First-principles data

At the MACE-MPA-0 (machine-learned potential) level, the (100) surface of PtNiGe (I-4m2) (9.7 Å film) (remark: doubtful) shows a surface energy of 1.17 J/m2.
According to PBE+D3, monoclinic ordered In$_{0.2}$Ga$_{0.4}$Al$_{0.4}$As(010) surface (Cm, monoclinic) (4.1-Å-thick slab) has an ionization energy of 5.42 eV.
At the DFT (LDA) level, Sr2Fe4P3Br3 (Amm2) shows a density of states within about 0.4 eV of the Fermi level of 0.727 states/eV per atom, a spin polarisation near the Fermi level of -25.70 % and a largest spin moment on one atom of 2.075 μB.
According to DFT (PBEsol), monoclinic Sc$_{3}$In$_{2}$GaN$_{6}$ (C2/m, monoclinic) has a transverse speed of sound in a polycrystal of 4.141 km/s and an elastic Debye temperature of 610.7 K.
At the RPBE level, a P$_{Ge}$ center (site 9 of 15) in monoclinic ordered Sn$_{0.0625}$Ge$_{0.9375}$ (Cm, monoclinic) (site fraction 1/30) (remark: doubtful) shows a density of states within about 0.4 eV of the Fermi level of 0.142 states/eV per atom.
At the HSE06@PBE level, a (11-20)-oriented surface of rhombohedral RbAsF$_{6}$ (rubidium hexafluoroarsenate) (R-3, rhombohedral) (3.8-Å-thick slab) shows a calculated smallest direct gap of 8.337 eV.
According to DFT (PBE), the (100) surface of HfNF (Pmn21) (5.0 Å film) has a mean distance to the nearest neighbour of 1.996 Å, a distance between the film's outermost nuclei of 5.135 Å and a shortest distance between two atoms of 1.944 Å.
According to WC, a neutral V$_{Nb}$ center in trigonal TaNbC (P3m1, trigonal) (27 atoms per supercell) has a density of states within about 0.4 eV of the Fermi level of 0.458 states/eV per atom.